First-principles data

AlCuTi2 (Pmmm)
functional: DFT (PBEsol)
K0: 128 GPa

Ag2Au3, (001) thin film, ~7 Å slab cut parallel to the {110} planes of the cubic parent structure
functional: DFT (PBE)
electronic DOS in a window of about ±0.2 eV centered on the Fermi energy: 0.271 states/eV per atom

AlGa2P2Sb(11-20) (P3m1), film thickness 6.0 Å
functional: PBE+D3
remark: doubtful: it includes the strain energy of another functional's geometry
surface energy: 0.81 J/m^2

BN (boron nitride) (Fmm2), ultrathin sheet, 3-layer-thick film
functional: optB88-vdW
cleavage energy: 0.46 J/m^2

pyrochlore lanthanum zirconate, zirconium-site hafnium, 1 out of 8
functional: HSE06@PBE
calculated maximum gap around the Fermi energy: 5.743 eV
calculated energy of the lowest unoccupied state relative to the highest occupied state: 5.743 eV

Ru2P (diruthenium phosphide) (Fm-3m), (111) surface, film thickness 9.5 Å
functional: DFT (PBEsol)
work function Φ: 4.84 eV

NiCu (P-6m2), (11-20) surface, 6.2 Å film
functional: DFT (PBEsol)
work function Φ: 4.65 eV

Si (silicon), (111) surface, H-passivated thin film, t = 18.9 Å
functional: PET-OMat-S (machine-learned potential)
surface energy γ relative to the bulk crystal and gas-phase H2: 0.061 J/m^2

GaSb (gallium antimonide) (I-4m2)
functional: PET-MAD-S 1.6 (machine-learned potential)
ΔEf: 0.06 eV/atom
experimental value: GaSb (F-43m): formation enthalpy = -43.9 kJ/mol (298 K)

Sc2Ge2S5, sulfur-site bromine (next to 3 Sc) in a sheet, 1 out of 20
functional: DFT (PBEsol)
remark: doubtful
work function Φ: 4.66 eV

RuAl (ruthenium aluminide), (110) thin film, t ≈ 8 Å, outermost Al atoms replaced with Ta
functional: DFT (PBE)
electronic DOS in a window of about ±0.2 eV centered on the Fermi energy: 0.787 states/eV per atom

BeCl2 (beryllium chloride) (P-3m1), ultrathin sheet, 2-layer-thick film
functional: r2SCAN+D4
electron affinity: 1.45 eV

zinc-blende SiGe (F-43m)
functional: PET-OMat-S (machine-learned potential)
Voigt–Reuss–Hill shear modulus: 53.16 GPa
Young's modulus E in the Hill approximation: 128.1 GPa
mixing enthalpy (reference states: Ge and Si, both in space group Fd-3m): 25.58 meV per atom
Hill-averaged Poisson ratio: 0.205
polycrystalline longitudinal sound velocity: 6.133 km s⁻¹
S-wave velocity of the polycrystalline material: 3.736 km s⁻¹

PdNiGeSi (Pmm2)
functional: MACE-MPA-0 (machine-learned potential)
remark: without LO-TO splitting
ω_max(Γ): 315 cm-1

AlGa2BP4 (P-42m)
functional: GFN1-xTB (tight binding)
K0: 82 GPa

NiMnCl2Br2 (C2/m), ultrathin sheet, 2-layer-thick film
functional: rVV10
maximum local spin moment: 4.323 Bohr magnetons

GeSiO4 (Cmmm), (010) surface, 6.1 Å film
functional: DFT-LDA
ionization potential: 8.26 eV

Nb2TaSe6 (C2/m), ultrathin sheet, 2-layer-thick film
functional: PBE+D3(BJ)
mean distance to the closest neighbouring atom: 2.563 Å
thickness between the outermost atoms: 9.660 Å
average spacing between neighboring layers: 6.133 Å

VMo3S8 (P-6m2), sulfur-site bromine (site 2 of 4), doped with 12.5% bromine
functional: PBE+D3(BJ)
remark: doubtful
electronic DOS in a window of about ±0.4 eV centered on the Fermi energy: 0.097 states/eV per atom

MgRuSn4 (I4/mcm), Cd substituting for Mg, 1 in 4
functional: rVV10
remark: doubtful
electronic DOS in a window of about ±0.4 eV centered on the Fermi energy: 0.256 states/eV per atom

dhcp aluminum(0001), film thickness 16.4 Å
functional: SCAN
work function Φ: 4.07 eV
experimental value: Al (α-Al, fcc, Fm-3m): work function = 4.28 eV

GeSb2S4 (R3m), sulfur-site chlorine (site 2 of 4), doped with 25% chlorine
functional: rev-vdW-DF2
cell parameter a: 3.705 Å
c lattice constant: 41.97 Å
average nearest-neighbor distance at the 3-coordinate dopant site: 2.847 Å
change in cell volume per atom: 2.372 %

CrFeNiCu (P4mm), (110) surface, 5.2 Å film
functional: DFT (PBEsol)
remark: doubtful
mean distance to the closest neighbouring atom: 2.426 Å
height difference between the highest and lowest nuclei in the film: 3.501 Å
shortest interatomic contact: 2.391 Å

TiWC (P3m1)
functional: DFT (PBE)
remark: doubtful: it includes the strain energy of another functional's geometry
ΔEf: -0.51 eV/atom